At the HSE06, with r²SCAN's spin-orbit correction level, In2Al3BiSb4 (R3m) (wavelength: 980, thickness: 1000, diameter: 20, bias: 1, gap: HSE06, bands: hse06, electron mobility: 3200, hole mobility: 50) (remark: with an input set by hand) shows a calculated bandgap of the photodiode absorber of 0.71 eV.